1. gas-phase dissociation TiCl3(NHMe)⁻ → TiCl2(NHMe)⁻ + Cl: ωB97M-V//ωB97X-D3(BJ) (remark: not checked against measurements; unsure, as CCSD(T) disagrees) energy change on dissociation at 0 K 5.01 eV
2. interstitial H near the interface of pseudomorphic Al0.5Ga0.5N on GaN(0001), 5.3 Å into the GaN from interface 1, the Ga face, (0001), of GaN against Al0.5Ga0.5N, bonded to 1 N at charge +1, bonded to 3 Ga at charge -1: HISS (remark: one site in one model; one charge is only metastable; the same calculation in HSE06 missed its lab check) Fermi level position above the GaN VBM where the stable charge state changes between +1 and 0 4.35 eV